* La3AlGe in Pm-3m: PET-OMat-S (machine-learned potential) Hill-averaged shear modulus GH 24.19 GPa, E_VRH 58.88 GPa, elastic stiffness coefficient c11 101.5 GPa, elastic stiffness coefficient c12 1.29 GPa, elastic stiffness coefficient c44 14.14 GPa, isotropic Poisson ratio (VRH) 0.217
* ScInN2 in R-3m: PET-MAD-S 1.6 (machine-learned potential) Hill-averaged shear modulus GH 124.4 GPa, E_VRH 308.8 GPa, elastic stiffness coefficient c11 387.8 GPa, elastic stiffness coefficient c12 112.3 GPa, elastic stiffness coefficient c13 98.15 GPa, elastic stiffness coefficient c33 393.3 GPa
* tetragonal Li5TiNAs2 in P4/mmm: MACE-MPA-0 (machine-learned potential) Hill-averaged shear modulus GH 36.70 GPa, E_VRH 87.77 GPa, elastic stiffness coefficient c11 69.25 GPa, elastic stiffness coefficient c12 21.94 GPa, elastic stiffness coefficient c13 31.13 GPa, elastic stiffness coefficient c33 160.9 GPa
* rhombohedral MnTi2SnO6 in R3: CHGNet 0.3.0 (machine-learned potential) Hill-averaged shear modulus GH 40.07 GPa, E_VRH 107.5 GPa, elastic stiffness coefficient c11 204.9 GPa, elastic stiffness coefficient c12 108.1 GPa, elastic stiffness coefficient c13 72.28 GPa, elastic stiffness coefficient c33 138.4 GPa
* FeNi3GaAl3 in P4mm: PET-OMat-S (machine-learned potential) Hill-averaged shear modulus GH 69.26 GPa, E_VRH 181.5 GPa, elastic stiffness coefficient c11 208.6 GPa, elastic stiffness coefficient c12 131.8 GPa, elastic stiffness coefficient c13 140.6 GPa, elastic stiffness coefficient c33 193.5 GPa
* hexagonal SnGe in P63mc: r2SCAN Hill-averaged shear modulus GH 36.18 GPa, E_VRH 88.96 GPa, elastic stiffness coefficient c11 108.1 GPa, elastic stiffness coefficient c12 33.44 GPa, elastic stiffness coefficient c13 21.16 GPa, elastic stiffness coefficient c33 125.9 GPa
* tetragonal BaCaTi2O6 in P4mm: PBE Hill-averaged shear modulus GH 42.79 GPa, E_VRH 107.0 GPa, elastic stiffness coefficient c11 275.8 GPa, elastic stiffness coefficient c12 62.65 GPa, elastic stiffness coefficient c13 64.15 GPa
* zinc-blende SiGe in F-43m: AM05 Hill-averaged shear modulus GH 56.83 GPa, E_VRH 137.8 GPa, elastic stiffness coefficient c11 136.7 GPa, elastic stiffness coefficient c12 51.37 GPa, elastic stiffness coefficient c44 68.85 GPa
* rhombohedral sodium bismuth fluoride in R-3m: PET-MAD-S 1.6+D3(BJ) (machine-learned potential) Hill-averaged shear modulus GH 23.88 GPa, E_VRH 61.78 GPa, elastic stiffness coefficient c11 117.7 GPa, elastic stiffness coefficient c12 51.47 GPa, elastic stiffness coefficient c13 31.97 GPa, elastic stiffness coefficient c33 45.74 GPa
* orthorhombic WNbSiGe in Pmm2: PET-OMAD-S (machine-learned potential) Hill-averaged shear modulus GH 59.97 GPa, E_VRH 161.5 GPa, isotropic Poisson ratio (VRH) 0.346, longitudinal sound velocity vl (polycrystalline) 5.061 km s⁻¹, S-wave velocity of the polycrystalline material 2.454 km s⁻¹, elastic Debye temperature θD 327.6 K
* rhombohedral ZnNiTi2O6 in R3: rigid-ion Morse (force field) Hill-averaged shear modulus GH 78.37 GPa, E_VRH 203.9 GPa, elastic stiffness coefficient c11 333.8 GPa, elastic stiffness coefficient c12 132.5 GPa, elastic stiffness coefficient c13 83.33 GPa, elastic stiffness coefficient c33 282.6 GPa
* cubic cesium lead iodide: r2SCAN Hill-averaged shear modulus GH 7.84 GPa, E_VRH 20.35 GPa, elastic stiffness coefficient c11 40.52 GPa, elastic stiffness coefficient c12 4.88 GPa, elastic stiffness coefficient c44 4.19 GPa
* orthorhombic InGaPAs in Pmm2: PET-OMat-S (machine-learned potential) Hill-averaged shear modulus GH 33.53 GPa, E_VRH 84.58 GPa, isotropic Poisson ratio (VRH) 0.261, hardness (Vickers, empirical estimate) 5.063 GPa, longitudinal sound velocity vl (polycrystalline) 4.644 km s⁻¹, S-wave velocity of the polycrystalline material 2.640 km s⁻¹
* monoclinic W3Ta5 in P2/m: PET-MAD-S 1.6 (machine-learned potential) Hill-averaged shear modulus GH 55.63 GPa, E_VRH 150.5 GPa, isotropic Poisson ratio (VRH) 0.352, longitudinal sound velocity vl (polycrystalline) 3.722 km s⁻¹, S-wave velocity of the polycrystalline material 1.776 km s⁻¹, elastic Debye temperature θD 230.7 K
* CuPt-ordered InGaAs2 in R3m: MACE-MPA-0 (machine-learned potential) Hill-averaged shear modulus GH 22.91 GPa, E_VRH 60.10 GPa, elastic stiffness coefficient c11 89.17 GPa, elastic stiffness coefficient c12 36.63 GPa, elastic stiffness coefficient c13 30.63 GPa, elastic stiffness coefficient c33 105.2 GPa
* orthorhombic LaFeIn2 in Cmmm: MACE-MPA-0 (machine-learned potential) Hill-averaged shear modulus GH 27.72 GPa, E_VRH 72.35 GPa, isotropic Poisson ratio (VRH) 0.305, longitudinal sound velocity vl (polycrystalline) 3.773 km s⁻¹, S-wave velocity of the polycrystalline material 1.998 km s⁻¹, elastic Debye temperature θD 226.2 K